{"formula": "Sr3Ba3Sb2N2", "sg": "No. 194", "case": "V_Sb, site 2a: 0 0 0", "xc": "DD-RSH-CAM", "remark": "further charges may be stable", "charge-state transition level (2+/1+) referenced to the VBM [eV]": 0.74, "charge-state transition level (2+/1+) under the CBM [eV]": 0.70, "charge-state transition level (1+/0) referenced to the VBM [eV]": 1.43, "charge-state transition level (1+/0) under the CBM [eV]": 0.00}
{"formula": "ZnGaAlO4 (zinc gallium aluminum oxide)", "sg": "No. 74", "case": "H_i, at the chemical potential limit most favorable to the defect", "xc": "r²SCAN with HSE06 band edges", "defect formation energy at mid-gap [eV]": 1.28}
{"formula": "wurtzite GaN", "sg": "P63mc", "case": "Be on Ga's site next to Li on Ga's site", "xc": "HSE06", "remark": "the host may rearrange around Be_Ga–Li_Ga(0)", "magnetic moment (q = 0) [Bohr magnetons]": 1}
{"formula": "c-boron nitride", "case": "B_N", "xc": "HSE06", "charge-state transition level (1-/2-) referenced to the VBM [eV]": 3.81, "charge-state transition level (1-/2-) under the CBM [eV]": 1.98}
{"formula": "aluminium thiophosphate (AlPS4)", "sg": "No. 112", "case": "As_S, at the chemical potential limit most favorable to the defect", "xc": "r²SCAN+rVV10 with HSE06 band edges", "defect formation energy at mid-gap [eV]": 1.90}
{"formula": "Tb5O4(SeO3)2Cl3", "sg": "C2/m", "case": "Cl migration by the interstitial mechanism, charge: -1, path: the easiest", "xc": "r²SCAN on a learned potential's paths", "migration energy barrier [eV]": 0.73}
{"formula": "(112) low-temperature tetragonal NiLa2O4 surface", "case": "outermost layer O, subsurface a half layer of O and LaO and, on the other side, outermost layer O, subsurface a half layer of O, 2 Ni, 2 O and LaO", "xc": "r²SCAN+U", "surface energy averaged over both terminations [J m⁻²]": 1.08, "bulk CBM minus lowest unoccupied surface-state energy [eV]": 0.60, "tensile surface stress averaged over both faces and all in-plane directions [N/m]": 0.2}
{"formula": "Mg2HgCdSe4 (magnesium mercury cadmium selenide)", "sg": "No. 121", "case": "V_Cd, at the chemical potential limit most favorable to the defect", "xc": "r²SCAN+rVV10 with HSE06 band edges", "remark": "further charges may be stable", "defect formation energy at mid-gap [eV]": 1.85}
{"formula": "Mg2ZnS3 (magnesium zinc sulfide)", "sg": "No. 9", "case": "Eu_Zn", "xc": "r²SCAN with HSE06 band edges", "photoluminescence linewidth at 300 K for recombination of a conduction-band electron with the defect in charge state +1 [eV]": 0.29}
{"formula": "In0.244Ga0.756As", "sg": "F-43m", "case": "random alloy", "xc": "r²SCAN+rVV10", "ΔE_mix [meV atom⁻¹]": 13.9, "interaction parameter of mixing Ω_mix [eV per shared site]": 0.151, "density [g/cm^3]": 5.43, "unit-cell volume increase over the Vegard value [%]": 0.0}
{"formula": "(10-1) CuBS2 surface", "sg": "No. 4", "case": "outermost layer B, subsurface S, from the bulk band edges", "xc": "HSE06", "EA [eV]": 4.38}
{"formula": "C12H12Eu2O16", "sg": "No. 2", "xc": "r²SCAN+rVV10", "net magnetic moment μ [μB per atom]": 0.14}
{"formula": "Nb6RhPd", "sg": "Pm-3", "case": "(100) surface, ending in Nb over Nb2Rh and, on the other side, ending in Nb2Pd over Nb", "xc": "r2SCAN", "surface energy averaged over both terminations [J m⁻²]": 2.54, "tensile surface stress averaged over both faces and all in-plane directions [N/m]": 2.9}
{"formula": "LaRuGe3 (lanthanum ruthenium germanide)", "sg": "No. 107", "case": "(001) slab, outermost layer 2 Ge, subsurface Ru and, on the other side, outermost layer Ge, subsurface La", "xc": "r2SCAN", "surface energy averaged over both terminations [J m⁻²]": 1.28, "tensile surface stress averaged over both faces and all in-plane directions [N/m]": 0.2}
{"formula": "Cd4Te3S", "sg": "No. 25", "case": "V_S, at the chemical potential limit most favorable to the defect", "xc": "r²SCAN+rVV10 with HSE06 band edges", "formation energy E_f of the defect with charge +2 for a Fermi level at the top of the valence band [eV]": 0.06, "formation energy E_f of the defect with charge 0 for a Fermi level at the top of the valence band [eV]": 1.26, "formation energy E_f of the defect with charge -1 for a Fermi level at the top of the valence band [eV]": 2.69, "formation energy E_f of the defect with charge -2 for a Fermi level at the top of the valence band [eV]": 4.01}
{"formula": "Sr2Al6O11 (strontium aluminum oxide)", "sg": "No. 58", "case": "(010) slab, outermost layer Sr, subsurface SrO2, from the bulk band edges", "xc": "HSE06", "ionization potential (IP) [eV]": 5.26}
{"formula": "(021) Li4Si2H surface", "sg": "No. 65", "case": "outermost layer Li, subsurface Li and Si", "xc": "r2SCAN", "workfunction [eV]": 2.45}
{"formula": "Ta4CoP (tantalum cobalt phosphide)", "sg": "No. 124", "case": "(001) slab, outermost layer a half layer of CoP, subsurface 4 Ta", "xc": "r2SCAN", "average surface stress (fxx + fyy)/2 (positive in tension) [N/m]": 2.2}
{"formula": "MgPtSi (magnesium platinum silicide)", "sg": "No. 62", "case": "(100) slab, outermost layer a half layer of Mg, subsurface a half layer of Mg and Pt", "xc": "r2SCAN", "surface energy γ [J m⁻²]": 1.14}
{"formula": "BaV2F12 (barium vanadium fluoride)", "sg": "No. 5", "case": "(001) slab, outermost layer F, subsurface F and F, from the bulk band edges", "xc": "HSE06", "ionization potential (IP) [eV]": 11.55}
{"formula": "YSc3(BO3)4", "sg": "R32", "case": "(01-12) surface, ending in half a plane of O over YBO (out of YScB2O2), half a plane of O and O, from the bulk band edges", "xc": "HSE06", "ionization potential (IP) [eV]": 7.88}
{"formula": "PdCrO2", "sg": "R-3m", "case": "O migration by the vacancy mechanism, path: the easiest", "xc": "r²SCAN+U on a learned potential's paths", "migration energy barrier [eV]": 3.46}
{"formula": "(010) Cs2RbFeC6N6 surface", "sg": "No. 14", "case": "outermost layer N (out of CN2), subsurface CN (out of CN2), C, Cs, N, C, RbFe, C, N, Cs, C, CN2, CN2 and C", "xc": "r2SCAN", "surface energy γ [J m⁻²]": 0.21}
{"formula": "Y6TeO12", "sg": "R-3", "case": "Y vacancy", "xc": "r²SCAN with HSE06 band edges", "remark": "further charges may be stable", "photoluminescence linewidth at 300 K for recombination of a conduction-band electron with the defect in charge state -2 [eV]": 0.71}
{"formula": "wurtz-kesterite SnCdAg2S4", "case": "N_S, site 2a: 0.86 0.18 0.5", "xc": "r²SCAN+rVV10 with HSE06 band edges", "zero-phonon energy for hole capture at a centre of charge -1 [eV]": 0.86, "reorganization energy for hole capture by the q = -1 defect [eV]": 0.21, "mean phonon energy of the q → q + 1 hole-capture transition with q = -1 [meV]": 36, "lower bound on the electron–phonon coupling strength (Huang–Rhys S) for hole capture at defect charge -1": 5.8, "classical barrier ΔEb for non-radiative hole capture in the -1 charge state [eV]": 0.50, "Eem (radiative h⁺ capture, initial charge -1) [eV]": 0.65}
{"formula": "Sn2Ag3Ge3P6", "sg": "No. 217", "case": "V_Sn, at the chemical potential limit most favorable to the defect", "xc": "r²SCAN with HSE06 band edges", "remark": "further charges may be stable", "formation energy E_f of the defect with charge 0 for a Fermi level at the top of the valence band [eV]": 1.18, "formation energy E_f of the defect with charge -1 for a Fermi level at the top of the valence band [eV]": 1.21, "formation energy E_f of the defect with charge -2 for a Fermi level at the top of the valence band [eV]": 1.30}
{"formula": "Mg3ZnO4 (magnesium zinc oxide)", "sg": "No. 123", "case": "V_Zn, at the chemical potential limit most favorable to the defect", "xc": "r²SCAN with HSE06 band edges", "remark": "further charges may be stable", "formation energy E_f of the defect with charge +2 for a Fermi level at the top of the valence band [eV]": 4.28, "formation energy E_f of the defect with charge -1 for a Fermi level at the top of the valence band [eV]": 3.78, "formation energy E_f of the defect with charge -2 for a Fermi level at the top of the valence band [eV]": 4.78}
{"formula": "Ag2NiRhO4 (silver nickel rhodium oxide)", "sg": "No. 10", "case": "(11-1) slab, outermost layer 2 O, subsurface Ag2NiRh", "xc": "r2SCAN", "average surface stress (fxx + fyy)/2 (positive in tension) [N/m]": 1.6}
{"formula": "CaIr2P2 (calcium iridium phosphide)", "sg": "No. 154", "case": "(10-10) slab, outermost layer a half layer of P, subsurface Ca, from the bulk band edges", "xc": "r2SCAN", "ionization potential (IP) [eV]": 3.63}
{"formula": "AgCu3O2 (silver copper oxide)", "sg": "No. 166", "case": "(02-21) slab, outermost layer O, subsurface AgCu3, from the bulk band edges", "xc": "HSE06", "ionization potential (IP) [eV]": 5.72}
{"formula": "(120) CdLi2SiO4 surface", "sg": "No. 31", "case": "outermost layer Li, subsurface CdO, O and LiO2", "xc": "r2SCAN", "surface energy γ [J m⁻²]": 0.76}
{"formula": "MgNb3O8 (magnesium niobium oxide)", "sg": "No. 8", "xc": "r2SCAN", "atomic volume [Å³/atom]": 13.3}